Simulation summary

1. theta-aluminum(III) oxide, Al-site Mg next to Al-site Si, charge -1, spin 1/2, on the Al site with 4 O at a mean 1.77 Å and the Al site with 6 O at a mean 1.93 Å, about C1 symmetry, nucleus: Al with 6 O at 1.86 to 2.00 Å, 3.27 Å from the atom with the most spin: r²SCAN on HSE06 geometries (remark: this charge is never the stable one) ²⁷Al quadrupolar coupling constant 2.67 MHz, spin-up minus spin-down electron count in the atom's Voronoi cell 0.011 electrons
2. w-aluminium nitride, Al-site vanadium, charge +1, spin 1/2, about Cs symmetry, nucleus: Al with 4 N at 1.87 to 1.92 Å, 3.14 Å from the atom with the most spin, mean of 2 alike: PBEsol on HSE06 geometries (remark: not a gapped ground state in this method; sensitive to the k-mesh) ²⁷Al quadrupolar coupling constant 4.17 MHz, spin-up minus spin-down electron count in the atom's Voronoi cell 0.004 electrons